Calculations on Ta2Nb3Fe [Cm] with PBEsol yield a mixing enthalpy with respect to C2/m Ta$_{5}$Fe and C2/m Nb$_{5}$Fe of 15.28 meV atom⁻¹, a Poisson's ratio (Voigt–Reuss–Hill average) of 0.359, a longitudinal sound velocity v$_{l}$ (polycrystalline) of 4.930 km s⁻¹, a S-wave velocity of the polycrystalline material of 2.309 km s⁻¹ and a Debye characteristic temperature from elastic data of 305.1 K.